Computed values

## α-cristobalite SiO2(101) at a single-silanol coverage of 4.9 groups/nm², etch step (*O)3SiBr + HCl(g) → (*O)3SiCl + HBr(g) (HCl replacing Br), 1.63 nm² cell
rev-vdW-DF2//r2SCAN+rVV10 results
remark: not checked against measurements
energy of adsorption before reaction (negative = favourable): -0.42 eV
reaction energy from separated reactants to separated products: -0.04 eV
energy of the adsorbed products relative to the separated reactants: -0.32 eV
E_des of the gaseous product: 0.28 eV

## dimer-reconstructed Si(100)-(2×1) surface with each dimer atom capped by one I, etch step (*Si)2(*SiI)SiI + HI(g) → (*Si)2SiI2 + *SiHI (HI breaking the Si-Si dimer bond), 1.18 nm² cell
RPBE//r2SCAN+rVV10 results
remark: not checked against measurements; includes the strain of a crowded layer
adsorption energy of the reactant in the initial state, negative when bound: 0.04 eV
ΔE_rxn (separated reactants → product): 2.53 eV